At the DFT (PBEsol) level, WTiN2 in R-3m (under an applied pressure of 3 GPa) shows an a of 2.970 angstrom, a cell length c of 14.97 angstrom, a density of 11.31 g/cm³, an avg. NN distance r_NN of 2.104 angstrom, a shortest bond length from Ti to its first coordination sphere of 2.086 angstrom and a first-shell Ti bond distance (max.) of 2.086 angstrom.

According to DFT (PBEsol), HfSi4Ge5 in Cm has a cell volume per atom of 22.4 A^3/atom.

At the PBE+D3(BJ) level, MoWS4 in P-3m1 shows a cell volume per atom of 17.4 A^3/atom.

According to DFT (PBEsol), CoNi4Si10 in I4/m (-2% biaxial strain in the (001) plane) (remark: doubtful) has a total energy per atom referenced to zero strain of 7.850 meV/atom.

At the SevenNet-l3i5 (machine-learned potential) level, Fe3Co2Pd5 in C2/m shows a minimum optical phonon frequency ω_min at the Γ point (imaginary modes negative) of -38.28 cm⁻¹.

According to PW91, β-MoGe2 has a near-Fermi-level density of states (DOS, window half-width ≈ 0.2 eV) of 0.256 states/eV per atom and an average Fermi velocity of 3.866 10⁵ m/s.

According to DFT (r2SCAN), Si5C3 in R3m (under an applied pressure of 2 GPa) has a near-Fermi-level density of states (DOS, window half-width ≈ 0.2 eV) of 0.265 states/eV per atom.

At the DFT (PBE) level, AlBN2 in P3m1 shows an a of 2.871 angstrom, a cell length c of 4.688 angstrom, a density of 3.265 g/cm³, an avg. NN distance r_NN of 1.649 angstrom, a shortest bond length from N to its first coordination sphere of 1.522 angstrom and a first-shell N bond distance (max.) of 1.900 angstrom.